DFT (PBEsol) gives TaPt6Zn (P4/mmm) a bulk modulus B_0 of 269 GPa.
r2SCAN+rVV10 predicts that monoclinic CdIn4Sb4Se (Cm) has a bulk modulus B_0 of 46 GPa.
r2SCAN meta-GGA gives MnCoAl2 (P4/mmm) a bulk modulus B_0 of 119 GPa.
r2SCAN meta-GGA gives orthorhombic Sc2Nb3Si3 (Cmcm) a bulk modulus B_0 of 148 GPa.